formula & symmetry & method & remark & energy of mixing from ScSeCl and ScTeCl in the Pmmn structure [meV/atom] \\
\hline
Sc4TeSe3Cl4 & Fmm2 & CAM-B3LYP & doubtful: it includes the strain energy of another functional's geometry & 12.09 \\
Sc4Te3SeCl4 & Fmm2 & r²SCAN+D3(BJ) & - & 10.71 \\